| Crystal | Space group | Method | Remark | Net magnetic moment [μB/atom] |
|---|---|---|---|---|
| Sc2Ni3Si4 | Cmce | r2SCAN | - | 0.00 |
| Ti2Ni3Zn | P63/mmc | r2SCAN | - | 0.33 |
| Dy2InTe | Cmcm | r2SCAN | 4f moments left out | 0.00 |
| Cu8Si | I4/mmm | r2SCAN+rVV10 | - | 0.00 |
| Ba5Zn6 | Cmmm | r2SCAN | - | 0.00 |
| CsTbZnSe3 | Cmcm | r2SCAN+rVV10 | 4f moments left out | 0.00 |
| Y4BiTe3 | I4/mmm | r2SCAN+rVV10 | - | 0.00 |
| Sc6SeS5 | C2/m | r2SCAN | - | 0.00 |
| Bi8Te3 | R-3m | r2SCAN+D4 | - | 0.00 |
| YZr4N6 | Cmcm | r2SCAN | - | 0.00 |
| Lu2TiO5 | Ama2 | r2SCAN | - | 0.00 |
| SmInS3 | Pmc21 | r2SCAN | 4f moments left out | 0.00 |